First-principles data

r²SCAN predicts that AlHfRh2 [Fm-3m] has an electrons per atom (filled shells, Rh 4d) of 8.3, a band centre from the Fermi level (filled shells, Rh 4d) of -3.48 eV, an electrons per atom (filled shells, Hf 5d) of 2.9, a band centre from the Fermi level (filled shells, Hf 5d) of -3.72 eV, an electrons per atom (filled shells, Al 3p) of 2.2 and a band centre from the Fermi level (filled shells, Al 3p) of -3.99 eV.

r²SCAN+rVV10 gives BaAtF [P4/nmm] an electrons per atom (filled shells, Ba 5p) of 6.0, a band centre from the valence band top (filled shells, Ba 5p) of -11.81 eV, an electrons per atom (filled shells, At 6p) of 5.7, a band centre from the valence band top (filled shells, At 6p) of -1.01 eV, an electrons per atom (filled shells, F 2p) of 5.8 and a band centre from the valence band top (filled shells, F 2p) of -4.12 eV.

r²SCAN gives Al4Pt3NiCa2 [P-4m2] an electrons per atom (filled shells, Ni 3d) of 9.0, a band centre from the Fermi level (filled shells, Ni 3d) of -1.89 eV, an electrons per atom (filled shells, Pt 5d) of 9.2, a band centre from the Fermi level (filled shells, Pt 5d) of -4.05 eV, an electrons per atom (filled shells, Al 3p) of 2.3 and a band centre from the Fermi level (filled shells, Al 3p) of -3.44 eV.

r²SCAN predicts that Heusler SnNi2Sc has an electrons per atom (filled shells, Sn 5p) of 3.3 and a band centre from the Fermi level (filled shells, Sn 5p) of -3.80 eV.

r²SCAN gives NaMoO6I [P21] an electrons per atom (filled shells, Mo 4d) of 3.4, a band centre from the valence band top (filled shells, Mo 4d) of -4.00 eV, an electrons per atom (filled shells, I 5p) of 2.3, a band centre from the valence band top (filled shells, I 5p) of -4.84 eV, an electrons per atom (filled shells, O 2p) of 4.8 and a band centre from the valence band top (filled shells, O 2p) of -2.21 eV.

r²SCAN gives PdAu3Bi4 [Pmm2] an electrons per atom (filled shells, Bi 6p) of 3.2 and a band centre from the Fermi level (filled shells, Bi 6p) of -3.31 eV.

r²SCAN gives SnMgBi2O6 [P21/c] an electrons per atom (filled shells, Sn 5p) of 0.9, a band centre from the valence band top (filled shells, Sn 5p) of -4.41 eV, an electrons per atom (filled shells, O 2p) of 5.1 and a band centre from the valence band top (filled shells, O 2p) of -2.67 eV.

r²SCAN+rVV10 predicts that C14H12Br4Hg2N4 [P-1] has an electrons per atom (filled shells, Hg 5d) of 9.9, a band centre from the valence band top (filled shells, Hg 5d) of -5.86 eV, an electrons per atom (filled shells, C 2p) of 2.8, a band centre from the valence band top (filled shells, C 2p) of -4.97 eV, an electrons per atom (filled shells, N 2p) of 3.2 and a band centre from the valence band top (filled shells, N 2p) of -4.94 eV.

r²SCAN+U gives Ga2MnMgO6 [R3] an electrons per atom (filled shells, Mn 3d) of 4.8, a band centre from the valence band top (filled shells, Mn 3d) of -3.43 eV, an electrons per atom (filled shells, Ga 4s) of 0.5, a band centre from the valence band top (filled shells, Ga 4s) of -5.46 eV, an electrons per atom (filled shells, Ga 4p) of 0.7 and a band centre from the valence band top (filled shells, Ga 4p) of -3.51 eV.

r²SCAN predicts that K4SrU3O12 [Im-3m] has an electrons per atom (filled shells, K 3p) of 6.0, a band centre from the valence band top (filled shells, K 3p) of -12.10 eV, an electrons per atom (filled shells, U 6d) of 1.7, a band centre from the valence band top (filled shells, U 6d) of -3.00 eV, an electrons per atom (filled shells, U 5f) of 2.5 and a band centre from the valence band top (filled shells, U 5f) of -1.76 eV.

r²SCAN predicts that Ti5CrGa2 [P-4m2] has an electrons per atom (filled shells, Ga 4p) of 2.8 and a band centre from the Fermi level (filled shells, Ga 4p) of -2.57 eV.

r²SCAN predicts that Sc6TeSe5 [C2/m] has an electrons per atom (filled shells, Sc 3d) of 2.0, a band centre from the Fermi level (filled shells, Sc 3d) of -3.13 eV, an electrons per atom (filled shells, Te 5s) of 1.7, a band centre from the Fermi level (filled shells, Te 5s) of -12.90 eV, an electrons per atom (filled shells, Te 5p) of 4.7 and a band centre from the Fermi level (filled shells, Te 5p) of -4.38 eV.

r²SCAN+rVV10 predicts that PtTa2Te7 [C2/m] has an electrons per atom (filled shells, Te 5p) of 4.2 and a band centre from the Fermi level (filled shells, Te 5p) of -3.39 eV.

r²SCAN gives MgAg5Au5 [P-1] an electrons per atom (filled shells, Ag 4d) of 9.9, a band centre from the Fermi level (filled shells, Ag 4d) of -4.66 eV, an electrons per atom (filled shells, Au 5d) of 9.8 and a band centre from the Fermi level (filled shells, Au 5d) of -4.38 eV.

r²SCAN predicts that SnAl4Ga3Sr2 [P-4m2] has an electrons per atom (filled shells, Ga 4s) of 1.1, a band centre from the Fermi level (filled shells, Ga 4s) of -6.78 eV, an electrons per atom (filled shells, Ga 4p) of 2.6, a band centre from the Fermi level (filled shells, Ga 4p) of -3.14 eV, an electrons per atom (filled shells, Al 3p) of 2.2 and a band centre from the Fermi level (filled shells, Al 3p) of -3.73 eV.

r²SCAN gives IrRhLaP2 [P4/nmm] an electrons per atom (filled shells, La 5d) of 2.3, a band centre from the Fermi level (filled shells, La 5d) of -3.22 eV, an electrons per atom (filled shells, La 4f) of 0.2, a band centre from the Fermi level (filled shells, La 4f) of -2.20 eV, an electrons per atom (filled shells, Rh 4d) of 8.3 and a band centre from the Fermi level (filled shells, Rh 4d) of -3.01 eV.

r²SCAN+rVV10 predicts that Sb3O4F [Cc] has an electrons per atom (filled shells, F 2p) of 5.6 and a band centre from the valence band top (filled shells, F 2p) of -3.79 eV.

r²SCAN+U predicts that CrCmO3 [Pnma] has an electrons per atom (filled shells, O 2p) of 4.9 and a band centre from the valence band top (filled shells, O 2p) of -3.35 eV.

r²SCAN gives La10Si3Sb3 [P-62m] an electrons per atom (filled shells, Sb 5s) of 1.5, a band centre from the Fermi level (filled shells, Sb 5s) of -9.39 eV, an electrons per atom (filled shells, Sb 5p) of 3.6 and a band centre from the Fermi level (filled shells, Sb 5p) of -2.71 eV.

r²SCAN predicts that PuCuCaS3 [Cmcm] has an electrons per atom (filled shells, Cu 3d) of 9.7, a band centre from the valence band top (filled shells, Cu 3d) of -2.76 eV, an electrons per atom (filled shells, Pu 6d) of 2.2, an electrons per atom (filled shells, Pu 5f) of 5.3, a band centre from the valence band top (filled shells, Pu 5f) of -0.86 eV and an electrons per atom (filled shells, S 3p) of 4.8.

r²SCAN gives Ag2AsS3 [Imm2] an electrons per atom (filled shells, Ag 4d) of 9.8, a band centre from the Fermi level (filled shells, Ag 4d) of -3.11 eV, an electrons per atom (filled shells, As 4s) of 1.6, a band centre from the Fermi level (filled shells, As 4s) of -11.87 eV, an electrons per atom (filled shells, As 4p) of 2.7 and an electrons per atom (filled shells, S 3p) of 4.7.

r²SCAN gives InY [Cmcm] an electrons per atom (filled shells, Y 4d) of 1.9, a band centre from the Fermi level (filled shells, Y 4d) of -1.49 eV, an electrons per atom (filled shells, In 5s) of 1.1, a band centre from the Fermi level (filled shells, In 5s) of -5.64 eV, an electrons per atom (filled shells, In 5p) of 2.5 and a band centre from the Fermi level (filled shells, In 5p) of -1.80 eV.

r²SCAN predicts that AuNiLaGe2 [I-4m2] has an electrons per atom (filled shells, La 5d) of 2.2, a band centre from the Fermi level (filled shells, La 5d) of -2.66 eV, an electrons per atom (filled shells, La 4f) of 0.2, a band centre from the Fermi level (filled shells, La 4f) of -2.00 eV, an electrons per atom (filled shells, Ni 3d) of 8.9 and a band centre from the Fermi level (filled shells, Ni 3d) of -1.47 eV.

r²SCAN+rVV10 predicts that Sr3PtBi3 [C2/m] has an electrons per atom (filled shells, Pt 5d) of 9.3, a band centre from the Fermi level (filled shells, Pt 5d) of -2.99 eV, an electrons per atom (filled shells, Bi 6s) of 1.8, a band centre from the Fermi level (filled shells, Bi 6s) of -11.01 eV, an electrons per atom (filled shells, Bi 6p) of 4.2 and a band centre from the Fermi level (filled shells, Bi 6p) of -2.46 eV.